First-principles data

Calculations on tetragonal Sn₆AgSr (No. 123) with GGA-PBEsol yield a density of states within about 0.4 eV of the Fermi energy of 0.433 states/eV per atom.
Calculations on triclinic Sn₅GeSi₂C₄ (No. 1) with r²SCAN yield a density of states within about 0.4 eV of the Fermi energy of 0.142 states/eV per atom and an alloy formation enthalpy from the Cm parent compounds Ge₃SiC₂ and Sn₃SiC₂ of 32.97 meV/atom.
With WC, we obtain for orthorhombic Ga₃Pt₄Ba₂Sb (No. 21) a density of states within about 0.4 eV of the Fermi energy of 0.423 states/eV per atom.
Calculations on a substitutional tin impurity at the indium site (4-fold site) in cubic In₇Pd₃ (No. 229) (1 in 28) with AM05 yield a density of states within about 0.4 eV of the Fermi energy of 0.230 states/eV per atom.
Calculations on Ta substituting for W (10-fold site) in WAl4 (Cm) (1 in 6) with r²SCAN yield a density of states within about 0.4 eV of the Fermi energy of 0.296 states/eV per atom.
With GGA-PBEsol, we obtain for a substitutional aluminum impurity at the gallium site in tetragonal GaMoTa₂ (No. 123) (1 in 8) a density of states within about 0.4 eV of the Fermi energy of 0.592 states/eV per atom.
With HSE, we obtain for tetragonal SnPd₄BaP₂ (No. 123) a density of states within about 0.4 eV of the Fermi energy of 0.445 states/eV per atom.
Calculations on a neutral Sb-on-Pd antisite (site 1 of 5) in Pd12Au3Sb (P4/mmm) (32-atom cell) with GGA-PBEsol yield a density of states within about 0.4 eV of the Fermi energy of 0.866 states/eV per atom.
With rev-vdW-DF2, we obtain for a neutral Sn-on-Ag antisite (site 2 of 2) in Ag2SnSb (P21/m) (32-atom cell) a density of states within about 0.4 eV of the Fermi energy of 0.386 states/eV per atom.
With LDA, we obtain for hexagonal Al₂Pt₃Sr (No. 191) a density of states within about 0.4 eV of the Fermi energy of 0.299 states/eV per atom.
With WC, we obtain for Cd substituting for Ge in Hf4Co7Ge6 (Im-3m) (8.33% Cd) a density of states within about 0.4 eV of the Fermi energy of 0.461 states/eV per atom.
Calculations on a neutral vanadium-on-tellurium antisite defect (site 5 of 5) in trigonal V₂Mo₂S₃Te₅ (No. 156) (36-atom cell) with rVV10 yield a density of states within about 0.4 eV of the Fermi energy of 0.422 states/eV per atom, a spin polarization near E_F of -5.52 %, a total spin moment per cell of 2.75 μ_B and a maximum local spin moment of 0.886 μ_B.
Calculations on a neutral molybdenum monovacancy (site 1 of 3) in orthorhombic AlIrRuMo₅ (No. 25) (32-atom cell) with r2SCAN-L yield a density of states within about 0.4 eV of the Fermi energy of 0.779 states/eV per atom.
With HSE12s, we obtain for a neutral Ni vacancy (site 2 of 2) in Ni3GeSe4 (I-42m) (32-atom cell) (remark: doubtful: the cells may be in different spin or electronic states, so their differences needn't come from the stated change) a density of states within about 0.4 eV of the Fermi energy of 0.457 states/eV per atom.
Calculations on a substitutional yttrium impurity at the hafnium site (site 3 of 3) in tetragonal TiHf₅C₆ (No. 123) (1 in 20) with vdW-DF2 yield a density of states within about 0.4 eV of the Fermi energy of 0.166 states/eV per atom.
Calculations on a substitutional cobalt impurity at the nickel site (12-fold site) in tetragonal InNi₅P (No. 123) (1 in 20) with GGA-PBEsol yield a density of states within about 0.4 eV of the Fermi energy of 0.596 states/eV per atom.